Computed values

crystal  case  method  remark  number of broken back bonds per cell
F-covered GaN(101̄0) at a coverage of 6.1 F atoms/nm², starting from the clean surface  A = 0.99 nm² per surface cell  r2SCAN+rVV10  a rebuilt layer, which a real surface needn't reach  6